Simulation summary

HISS predicts that YNiAuZn intermetallic (R3m) has a single-crystal elastic constant C13 of 64.90 GPa, a single-crystal elastic constant C33 of 114.1 GPa, a single-crystal elastic constant C44 of 31.72 GPa, a Poisson's ratio (Hill) of 0.341, a longitudinal wave velocity of the polycrystalline aggregate of 3.841 km/s and a polycrystalline shear wave velocity of 1.885 km/s.
r2SCAN predicts that CdBeSe2 (I-42d) has a single-crystal elastic constant C13 of 51.28 GPa, a single-crystal elastic constant C33 of 79.48 GPa, a single-crystal elastic constant C44 of 39.25 GPa, a Poisson's ratio (Hill) of 0.301, a longitudinal wave velocity of the polycrystalline aggregate of 4.464 km/s and a polycrystalline shear wave velocity of 2.383 km/s.